Simulation summary

Compound  Symmetry  Case  Functional  Remark  Result
orthorhombic BaTbAgTe3  #63  -  r2SCAN and r2SCAN+rVV10  -  static dielectric constant 16
D019 Co3Pt  -  -  r2SCAN meta-GGA  -  phonon free energy at 50 K 35 meV/atom; phonon free energy at 100 K 32 meV/atom; phonon free energy at 200 K 17 meV/atom; phonon free energy at 298 K -9 meV/atom; phonon free energy at 600 K -131 meV/atom; phonon free energy at 1000 K -353 meV/atom
cubic ScAuGe  #216  -  r2SCAN meta-GGA  -  average vibrational frequency of the scandium atoms 224 cm⁻¹; average vibrational frequency of the gold atoms 99 cm⁻¹; average vibrational frequency of the germanium atoms 160 cm⁻¹
tetragonal NdOsSi3  #107  -  r2SCAN meta-GGA  -  maximum phonon frequency 445 cm⁻¹; arithmetic mean of the phonon frequencies 216 cm⁻¹; Debye temperature θD from the average phonon frequency 415 K; largest phonon band gap 49 cm⁻¹; zero-point energy 40.3 meV/atom; mass-specific isochoric heat capacity at 298 K 0.267 J g⁻¹ K⁻¹
triclinic BiGeF5  #1  -  r2SCAN meta-GGA  -  static dielectric constant 16
Sm2O2(CN2)  P-3m1  -  r2SCAN meta-GGA  -  E_f -2.3 eV atom⁻¹
Mg3BiSb  P3m1  -  r2SCAN and r2SCAN+rVV10  signs depend on the cell's orientation  ionic contribution to the Pockels coefficient r33 -0.12 pm/V; ionic contribution to the Pockels coefficient r51 -0.34 pm/V; ionic contribution to the Pockels coefficient r13 -0.06 pm/V; ionic contribution to the Pockels coefficient r22 -0.03 pm/V
cubic erbium monophosphide  #225  mobile electrons  r2SCAN + spin-orbit coupling  The undoped crystal's own electrons and holes change the coefficient by 10 μV/K or more up to 10²⁰ per cm³ at 300 K, up to 10²⁰ at 600 K and up to 10²¹ at 900 K, and the second set's often at heavier doping and lower temperature too. Those values hang on the overlap, and on giving electrons and holes the same relaxation time. r2SCAN can close a real gap. In the DFT code and without spin-orbit coupling, HSE06 gives these bands no gap  Seebeck coefficient (1e+18 cm⁻³ doping, 300 K) -5 μV/K; Seebeck coefficient (1e+19 cm⁻³ doping, 300 K) -5 μV/K; Seebeck coefficient (1e+20 cm⁻³ doping, 300 K) -6 μV/K; Seebeck coefficient (1e+21 cm⁻³ doping, 300 K) -13 μV/K
tetragonal Y2Pt2In  #127  -  PBEsol + spin-orbit coupling  -  ωp (E ∥ a) 3.5 eV; plasma energy along the c axis 4.3 eV
orthorhombic lead monosulfide  #62  holes  PBEsol on HSE06 bands + spin-orbit coupling  -  a-axis drift mobility (300 K) 56 cm² V⁻¹ s⁻¹; drift mobility along the b axis at 300 K 150 cm² V⁻¹ s⁻¹; drift mobility along the c axis at 300 K 160 cm² V⁻¹ s⁻¹
rhombohedral Y2CSe  #166  at 600 K  r2SCAN meta-GGA  -  frequency below which phonons contribute 50% of κL in 100 nm grains 107 cm⁻¹; frequency below which phonons contribute 90% of κL in 100 nm grains 185 cm⁻¹
hexagonal La3BeCrS7  #173  -  r2SCAN meta-GGA  -  phonon free energy at 50 K 40 meV/atom; phonon free energy at 100 K 37 meV/atom; phonon free energy at 200 K 21 meV/atom; phonon free energy at 298 K -4 meV/atom; phonon free energy at 600 K -123 meV/atom; phonon free energy at 1000 K -340 meV/atom
monoclinic AgGeSbO5  #15  at 600 K  r2SCAN meta-GGA  -  cubic anharmonic force as a percentage of the harmonic force at classical thermal displacements 22; percentage of the inverse lifetime of heat-carrying phonons due to four-phonon collisions 28; tunnelling contribution as a percentage of thermal conductivity 37
rhombohedral Mg3CoCl8  #166  at 300 K  r2SCAN+U+rVV10  -  cubic anharmonic force as a percentage of the harmonic force at classical thermal displacements 21; percentage of the inverse lifetime of heat-carrying phonons due to four-phonon collisions 7; tunnelling contribution as a percentage of thermal conductivity 7
rhombohedral Sc3InS6  #146  mobile electrons  r2SCAN + spin-orbit coupling  -  maximum power factor divided by relaxation time at 300 K 18 ×10¹⁰ W/(m K² s); maximum power factor divided by relaxation time at 600 K 34 ×10¹⁰ W/(m K² s); maximum power factor divided by relaxation time at 900 K 42 ×10¹⁰ W/(m K² s)
MgHg4S5  I-4m2  holes  r2SCAN + spin-orbit coupling  The undoped crystal's own electrons and holes change the coefficient by 10 μV/K or more up to 10¹⁹ per cm³ at 600 K and up to 10¹⁹ at 900 K, and the second set's often at heavier doping and lower temperature too. Those values, of which some even have their sign reversed, hang on the gap, and on giving electrons and holes the same relaxation time. r2SCAN usually makes a gap too narrow. HSE06 gives these bands a gap of 0.94 eV  maximum power factor divided by relaxation time at 300 K 7.8 ×10¹⁰ W/(m K² s); maximum power factor divided by relaxation time at 600 K 19 ×10¹⁰ W/(m K² s); maximum power factor divided by relaxation time at 900 K 35 ×10¹⁰ W/(m K² s)
Ti  P6/mmm  -  r2SCAN meta-GGA  -  wavenumber of the most intense Raman band 187 cm⁻¹
rhombohedral Ta3Sb(PO4)6  #146  mobile electrons  r2SCAN + spin-orbit coupling  The electrons are so heavy that they may hop rather than move in bands, which the calculation assumes  Seebeck coefficient (1e+18 cm⁻³ doping, 300 K) -717 μV/K; Seebeck coefficient (1e+19 cm⁻³ doping, 300 K) -518 μV/K; Seebeck coefficient (1e+20 cm⁻³ doping, 300 K) -320 μV/K; Seebeck coefficient (1e+21 cm⁻³ doping, 300 K) -122 μV/K
orthorhombic Ba2YAlS5  #36  -  r2SCAN+rVV10  -  1D u_rms(Ba) at 0 K 0.040 Å; 1D u_rms(Y) at 0 K 0.040 Å; 1D u_rms(Al) at 0 K 0.053 Å; 1D u_rms(S) at 0 K 0.053 Å
tetragonal ZnInGaSe4  #82  -  r2SCAN and r2SCAN+rVV10  -  refractive index n⊥ for polarisation normal to c 2.637; refractive index nc (E ∥ c) 2.621
monoclinic InAl2P3  #9  -  r2SCAN meta-GGA  without LO-TO splitting  highest phonon wavenumber at q = 0 (without LO–TO splitting) 442 cm⁻¹
AgAuTe  C2/m  -  r2SCAN + spin-orbit coupling  The undoped crystal's own electrons and holes change the coefficient by 10 μV/K or more up to 10²¹ per cm³ at 300 K, up to 10²¹ at 600 K and up to 10²¹ at 900 K, and the second set's often at heavier doping and lower temperature too. Those values hang on the overlap, and on giving electrons and holes the same relaxation time. r2SCAN can close a real gap. HSE06 gives these bands no gap  intrinsic thermopower along the most conductive direction at 300 K 9 μV/K; intrinsic thermopower along the most conductive direction at 600 K 17 μV/K; intrinsic thermopower along the most conductive direction at 900 K 19 μV/K; intrinsic S at T = 300 K along the principal axis with the second-largest σ 8 μV/K; intrinsic S at T = 600 K along the principal axis with the second-largest σ 18 μV/K; intrinsic S at T = 900 K along the principal axis with the second-largest σ 30 μV/K
hexagonal Zr2InN  #194  -  r2SCAN meta-GGA  -  resistivity ρa at T = 300 K 30 micro-ohm cm; electrical resistivity along the c axis at 300 K 34 micro-ohm cm
monoclinic lithium cerium tetraphosphate  #15  -  r2SCAN+U and HSE06  -  strongest infrared line wavenumber 1229 cm⁻¹; highest infrared intensity among the vibrational modes 2817 km/mol; sum of IR intensities 13866 km/mol; ωLO,max 1332 cm⁻¹
trigonal La6MgSn2S14  #143  -  r2SCAN meta-GGA  signs depend on the cell's orientation  second-order nonlinear coefficient d33 4.93 pm/V; second-order nonlinear coefficient d31 -4.43 pm/V; second-order nonlinear coefficient d22 0.34 pm/V; second-order nonlinear coefficient d11 -0.19 pm/V
rhombohedral barium hydride nitride  #166  -  r2SCAN meta-GGA  -  average vibrational frequency of the barium atoms 84 cm⁻¹; average vibrational frequency of the nitrogen atoms 235 cm⁻¹; average vibrational frequency of the hydrogen atoms 561 cm⁻¹
monoclinic Ca3P3N7  #13  holes  r2SCAN + spin-orbit coupling  -  maximum power factor divided by relaxation time at 300 K 15 ×10¹⁰ W/(m K² s); maximum power factor divided by relaxation time at 600 K 27 ×10¹⁰ W/(m K² s); maximum power factor divided by relaxation time at 900 K 33 ×10¹⁰ W/(m K² s)
hexagonal Y3MnAlS7  #173  -  r2SCAN meta-GGA  -  E_f -1.9 eV atom⁻¹
Bi2AsS2  C2/m  at 600 K  r2SCAN+rVV10  -  κ-weighted median phonon group velocity for transport along the least conductive direction 0.99 km s⁻¹; median heat-carrier lifetime in the least thermally conductive direction 12 ps
Ge3SeS2  P21/m  at 300 K  r2SCAN+rVV10  -  phonon thermal conductivity (κph) 2.1 W/m·K; κ_lat without phonon-isotope scattering 2.1 W/m·K; lattice thermal conductivity at a grain size of 100 nm 1.8 W/m·K; lattice thermal diffusivity (D_lat) 1.2 mm²/s; volumetric specific heat at constant volume 1.80 MJ/(m³ K); anharmonic phonon line width in % of frequency (heat-capacity-weighted average) 3.3
rhombohedral HfZnPN  #166  -  HSE06 + spin-orbit coupling  -  relaxation-time-normalized electrical conductivity of the undoped crystal at 600 K 0.0042 ×10¹⁸ per Ω m s; relaxation-time-normalized electrical conductivity of the undoped crystal at 900 K 0.095 ×10¹⁸ per Ω m s
orthorhombic ordered BaTe0.25Se0.75  #47  at 300 K  r2SCAN+rVV10  -  median MFP of heat-carrying phonons 30 nm; thermal-conductivity-weighted median phonon group velocity 1.7 km s⁻¹; median heat-carrier lifetime 16 ps